First-principles data

r²SCAN gives NiGe [Pnma] (MnP-type structure, axes b < a < c, in shear on (010) along [100], other stresses relaxed) a stored elastic energy under 1.4% shear deformation of 1.0 meV atom⁻¹, a stored elastic energy under 3.5% shear deformation of 6.0 meV atom⁻¹, a stored elastic energy under 7% shear deformation of 23.4 meV atom⁻¹, a stored elastic energy under 10.5% shear deformation of 51.1 meV atom⁻¹, a stored elastic energy under 14% shear deformation of 87.1 meV atom⁻¹ and a stored elastic energy under 17.5% shear deformation of 128.4 meV atom⁻¹. r²SCAN gives RuSi [Pm3̄m] (in uniaxial strain normal to (100), lateral lattice held) (remark: run without spin, though a magnetic state lies lower at the highest stress) a deformation energy ΔE at 1.2% strain in tension of 2.9 meV atom⁻¹, a deformation energy ΔE at 3% strain in tension of 17.3 meV atom⁻¹, a deformation energy ΔE at 6% strain in tension of 64.7 meV atom⁻¹ and a deformation energy ΔE at 9% strain in tension of 135.1 meV atom⁻¹. r²SCAN gives InAs [F4̄3m] (in shear on (111) along [-1-12], other stresses relaxed) a stored elastic energy under 21% shear deformation of 102.6 meV atom⁻¹, a stored elastic energy under 24.5% shear deformation of 139.9 meV atom⁻¹, a stored elastic energy under 28% shear deformation of 181.4 meV atom⁻¹, a stored elastic energy under 31.5% shear deformation of 224.8 meV atom⁻¹, a stored elastic energy under 35% shear deformation of 268.7 meV atom⁻¹ and a stored elastic energy under 38.5% shear deformation of 310.5 meV atom⁻¹. r²SCAN gives Cu₃Sn [Pmmn] (D0a structure, axes b < c < a, in shear on (010) along [001], other stresses relaxed) a stored elastic energy under 13.1% shear deformation of 35.1 meV atom⁻¹ and a stored elastic energy under 14% shear deformation of 38.7 meV atom⁻¹.